When Fr6H2BrCl3 in Cm is calculated with DFT (PBEsol), the volume is 41 Å3/atom. When AsCl2Br in P1 is calculated with rVV10 (remark: without LO-TO splitting), the ω_max(Γ) is 315 cm⁻¹. When BaS2 in I4/mcm (+0.5% biaxial strain in the (001) plane) is calculated with DFT (PBEsol), the E(ε) − E(0) is 0.332 meV/atom and the mean biaxial stress (tension positive) is 0.452 GPa. We ran r2SCAN meta-GGA on CdZnSeTe in P3m1 (-4.5% biaxial strain in the (0001) plane) and found that its E(ε) − E(0) is 34.55 meV/atom and its mean biaxial stress (tension positive) is -4.530 GPa. When Au3SbSe4 in P-43m is calculated with PET-MAD-S 1.6 (machine-learned potential), the min. optical phonon freq. at Γ (imag. as negative) is -53.15 cm⁻¹. When V2Hf2CN2 in Imm2 is calculated with MACE-MPA-0 (machine-learned potential), the min. optical phonon freq. at Γ (imag. as negative) is 119.2 cm⁻¹. We ran r²SCAN+D4 on NaLi2AgI4 in I-42m (-4.5% uniaxial strain along [110], other dimensions held) and found that its calculated smallest valence-to-conduction band gap at the same k-point is 3.678 eV. When h-boron nitride in P6_3/mmc (+1.5% shear deformation between [1-100] and [0001]) is calculated with rev-vdW-DF2 (remark: doubtful: the cell isn't fully relaxed), the min. optical phonon freq. at Γ (imag. as negative) is 79.95 cm⁻¹.